Simulation summary

1. BaTiV₂O₈ (101̄0) surface (space group P3̄m1), 9.5 Å thick: DFT (r2SCAN) surface energy 1.14 J/m2
2. Hf₄AuGaN₂ (112̄0) surface (space group P6̄m2), 6.4 Å thick: DFT (r2SCAN) surface energy 1.97 J/m2
3. Na2HgSnSe4 (space group I-4), (100) surface, 10.1 Å film: DFT (PBEsol) surface energy 0.21 J/m2
4. ordered TiIn₀.₅Ga₀.₅ (110) surface (space group P4/mmm), 6.1 Å thick: DFT (LDA) (remark: doubtful: it includes the strain energy of another functional's geometry) surface energy 1.72 J/m2
5. ScCuSe₂ (001) surface (space group C2/m), 11.7 Å thick: DFT (PBEsol) surface energy 0.27 J/m2
6. Sc₃As₂Se (100) surface (space group Immm), 7.6 Å thick: rMS-RPBEl (remark: doubtful: it includes the strain energy of another functional's geometry) surface energy 1.14 J/m2
7. ordered ZnSn₀.₅Si₀.₅As₂ (100) surface (space group I4̄2m), 5.7 Å thick: hybrid DFT (HSE06) surface energy 0.71 J/m2
8. LiBaInCl₆ (112̄0) surface (space group P312), 9.9 Å thick: BEEF-vdW (remark: doubtful: it includes the strain energy of another functional's geometry) surface energy 0.28 J/m2
9. Pd₃Cu₇ (100) surface (space group C2/m), 12.9 Å thick: DFT (PBEsol) surface energy 1.95 J/m2
10. Pt4Ni (space group I4/m), (110) surface, 12.9 Å film: MEAM (force field) surface energy 2.46 J/m2
11. Ba₂Si₃O₈ (100) surface (space group P2₁/c), 12.4 Å thick: vdW-DF2 (remark: doubtful: it includes the strain energy of another functional's geometry) surface energy 0.76 J/m2
12. Ni₂InSn₂ (100) surface (space group Pmmn), 4.4 Å thick: hybrid DFT (HSE06) (remark: doubtful: it includes the strain energy of another functional's geometry) surface energy 0.85 J/m2
13. Cs2RhF4Cl2 (space group I4/mmm), (100) surface, 10.4 Å film: DFT (r2SCAN) surface energy 0.16 J/m2
14. HfZr4N (space group P-1), (110) surface, 11.1 Å film: rev-vdW-DF2 (remark: doubtful: it includes the strain energy of another functional's geometry) surface energy 2.00 J/m2
15. Pt₂AuZn₆ (010) surface (space group C2/m), 5.7 Å thick: hybrid DFT (HSE06) (remark: doubtful: it includes the strain energy of another functional's geometry) surface energy 1.27 J/m2
16. CaZrO₃ (101̄1) surface (space group R3̄), 9.2 Å thick: DFT (LDA) (remark: doubtful: it includes the strain energy of another functional's geometry) surface energy 1.43 J/m2